Computed values

Crystal  Symmetry  Case  Functional  Result
WMoSe₂Te₂  P6̄m2, no. 187  -  r2SCAN+rVV10  calculated direct band gap 0.772 eV
TeAsF  P3m1, no. 156  -  DD-r2SCANH  calculated direct band gap 2.141 eV
calcium gold arsenide (Ca₂AuAs)  Fm3̄m, no. 225  -  B3LYP  calculated direct band gap 0.967 eV
Sn₂HfSe₅Te  Cm, no. 8  lattice fixed to that of HfPt₂Se₅Te  hybrid DFT (HSE06)  calculated direct band gap 0.762 eV
Rb4HCl2Br  P2/m  +1% uniaxial strain along [100]  hybrid DFT (HSE06)  calculated direct band gap 4.670 eV; E_strain 0.181 meV/atom; uniaxial stress σ (positive in tension) 0.159 GPa
Cs₃SeO₄F  P4̄3m, no. 215  -  PBEsol+D4  calculated direct band gap 4.117 eV
rubidium hexafluorotantalate  Fm3̄m, no. 225  +2% axial strain in the [111] direction  MN12-L  calculated direct band gap 7.599 eV
ordered In₀.₈Al₀.₂N  R3m, no. 160  -  hybrid DFT (HSE06)  calculated direct band gap 0.982 eV
CsNaHgSe2  I-4m2  on the lattice of CsNaHgTe2  DD-RSH-CAM  calculated direct band gap 1.721 eV
indium gallium aluminum antimonide (InGa₂Al₃Sb₆)  P3m1, no. 156  under biaxial strain of -2% in the (112̄0) plane  r2SCAN50  calculated direct band gap 2.766 eV
CuLa₂LiO₂Se₂  P4̄m2, no. 115  -  DFT-PBEsol  calculated direct band gap 1.867 eV
Cd₇Se₃Te₄  R3m, no. 160  -  hybrid DFT (HSE06)  calculated direct band gap 0.998 eV; orientationally averaged effective hole mass (harmonic average) 0.291 m_0